Computed values

[PBEsol on HSE06 geometries] SiO2/relaxed Si0.25Ge0.75(001), Ge dangling bond (backed by two Si and one Ge) with added F (charge 0; 0.6 Å into the Si0.25Ge0.75 from the interface; nearest its centre are F at 0.9 Å, Ge at 0.9 Å and Si at 2.7 Å) in a stack (remark: atoms' shifts narrowly missed their lab check; one small model of the interface; the alloy is an ordered stand-in): initial-state Ge 2p binding-energy shift caused by the defect (one atom 4.2 Å from the defect's centre) = 0.05 eV, initial-state Si 2p binding-energy shift caused by the defect (one atom 4.2 Å from the defect's centre) = -0.17 eV, initial-state O 1s binding-energy shift caused by the defect (one atom 4.4 Å from the defect's centre) = -0.12 eV, initial-state O 1s binding-energy shift caused by the defect (one atom 4.5 Å from the defect's centre) = -0.14 eV